ordered Rb0.6Li0.4I (Immm), selenium substituting for iodine (SeI) (4-fold site), on 1 of 25 sublattice sites by PBEsol -> total magnetic moment per cell 1 μ_B, largest on-site spin moment 0.419 μ_B
ordered Ga0.25Al0.75As (P3m1), neutral vacant aluminum site (VAl) (site 1 of 6), 64-site supercell by r²SCAN (remark: doubtful: the moment doesn't fit the electron count, so bands are partly filled on this k-mesh) -> total magnetic moment per cell 1.22 μ_B, largest on-site spin moment 0.293 μ_B
In2Ga2P3As (Pm), neutral Ga-on-P antisite (site 3 of 6), 32-atom cell by LDA (remark: doubtful) -> total magnetic moment per cell 0.003 μ_B
CuC2N3 (copper(I) dicyanamide) (Cmcm), arsenic substituting for copper (AsCu), on 1 of 6 sublattice sites by DD-RSH-CAM -> total magnetic moment per cell 2 μ_B, largest on-site spin moment 0.758 μ_B